First-principles data

formula & symmetry & theory & net magnetic moment μ [Bohr magnetons per atom] \\
\hline
KMgBO$_{3}$ & P2$_{1}$3 & r2SCAN & 0.0 \\
Ba2Sr2SnTe5 & Imm2 & r2SCAN+rVV10 & 0.0 \\
InS & R-3m & r2SCAN+rVV10 & 0.0 \\
LaOs$_{2}$GeSi & P4/nmm & r2SCAN+rVV10 & 0.0 \\
CaCr2As2 & I4/mmm & r2SCAN & 0.0 \\
Cs$_{3}$Pt$_{2}$Ge$_{2}$Br & Cmcm & r2SCAN & 0.0 \\
ikunolite (Bi4S3) & R-3m & r2SCAN+rVV10 & 0.0 \\
Li$_{2}$HgI$_{4}$ & I$\bar{4}$ & HSE06 & 0.0 \\
potassium dichloroiodate & P6$_{3}$/mmc & r2SCAN & 0.0 \\
SrRhIO$_{6}$ & P312 & r2SCAN+rVV10 & 0.0 \\
PbHfO$_{4}$ & Pca2$_{1}$ & r2SCAN & 0.0 \\
NaAlSiO$_{4}$ & Cc & r2SCAN & 0.0 \\